Simulation summary

a 6-atom In cluster on bare rutile TiO2(110) (lowest heaped or upright form) was studied in r2SCAN+rVV10 (remark: depends on the slab's thickness), where its shortest In-In distance within the cluster equals 2.95 Å, its shortest distance to a surface O atom equals 2.20 Å, its net Bader charge on the cluster equals 2.69 e, its net Hirshfeld spin moment on the cluster equals 0.8 μB and its adhesion energy against the free cluster frozen in this shape (positive if bound) equals 5.58 eV.
Within r2SCAN+rVV10, In_2 on bare Ge(100)-p(2×2) with tilted (buckled) dimers (energetically preferred flat adsorption geometry) (remark: may include a change of the surface itself) is found to have a shortest In-In distance within the cluster of 2.92 Å, a shortest distance to a surface Ge atom of 2.70 Å, a net Bader charge on the cluster of 0.69 e, a net Hirshfeld spin moment on the cluster of 0.0 μB and an adhesion energy against the free cluster frozen in this shape (positive if bound) of 4.33 eV.
Within DFT (PBEsol), a supported In_3 cluster on bare RuO2(110) (lowest in energy among the heaped or upright isomers) (remark: the slab's magnetism may be an artefact) is found to have a shortest In-In distance within the cluster of 2.99 Å, a shortest distance to a surface O atom of 2.22 Å, a net Bader charge on the cluster of 1.88 e, a net Hirshfeld spin moment on the cluster of 0.0 μB and an adhesion energy against the free cluster frozen in this shape (positive if bound) of 4.96 eV.